Simulation summary

When K₂CaPdF₆ in R3̄ is calculated with HSE, the computed Eg (direct) is 4.39 eV and the ρ_calc is 3.45 g/cm3.
We ran r²SCAN+rVV10 on InAlN₂ in I4̄2d and found that its magnetic moment is 0.00 μB/atom.
When Ga₃PSe₃ in Cmc2₁ is calculated with r²SCAN, the ρ_calc is 4.81 g/cm3 and the E_coh per atom is 3.41 eV per atom.
When NiTiS3 in R-3 is calculated with r²SCAN, the maximum on-site magnetic moment is 1.28 μB, the μ_0M_s is 0.00 T and the energetic preference for ferromagnetism over the lowest-lying alternative ordering is -26.7 meV per magnetic atom.
When Mn₄NiIr₃ in P4/mmm is calculated with r²SCAN, the magnetic moment is 0.00 μB/atom.
When CaMgAsH in P4/nmm is calculated with r²SCAN+rVV10, the E_form is -0.91 eV per atom.
We ran GGA-PBEsol on Cs2HfF6 in P-3m1 and found that its magnetic moment is 0.00 μB/atom.
When BeSnF₄ in P2₁/m is calculated with r²SCAN+rVV10, the computed ΔE (lowest direct gap − fundamental gap, free-standing 1L) is 0.07 eV, the monolayer ionization potential is 6.94 eV, the work function difference ΔΦ between the two faces of a free-standing layer is 0.00 eV, the computed band gap increase from bulk to freestanding monolayer is 0.37 eV and the net magnetic moment per unit area of a freestanding monolayer is 0 μB per nm².
When Ge₂V₃O₁₀ in P4₂/mnm is calculated with a study of an altermagnet's splitting in HSE06 (with r²SCAN+U's k-mesh correction) (remark: from a coarse k-mesh), the HSE06 mean altermagnetic band splitting is 0.015 eV.
When RbFeF₃ in Cmmm is calculated with r²SCAN linear response, the mean-field Néel temperature T_N from linear-response theory is 242 K.
When MgNiO₂ in P4/mmm is calculated with GGA-PBE, the ρ_calc is 5.10 g/cm3, the energy above the convex hull of competing phases is 74 meV atom⁻¹ and the E_coh per atom is 4.81 eV per atom.
When potassium hexaiodoplatinate in P4/mnc is calculated with r²SCAN+rVV10, the ρ_calc is 5.16 g/cm3, the energy above the convex hull of competing phases is -31 meV atom⁻¹ and the E_coh per atom is 2.73 eV per atom. Experimentally, K2PtI6 (Fm-3m) has a density of 5.18 g/cm³.